Computed values

1. PdY$_{2}$Zn in P4/mmm: r²SCAN ΔH$_{f}$ -0.63 eV atom⁻¹